DFT results

| Formula | Symmetry | Case | Method | γ$_{surf}$ [J/m2] |
|---|---|---|---|---|
| TlMgGaF6 | Imma | (301) surface | r2SCAN | 0.58 |
| Pb$_{2}$SbBr(10$\bar{1}$7) surface | R$\bar{3}$m | - | r2SCAN | 0.25 |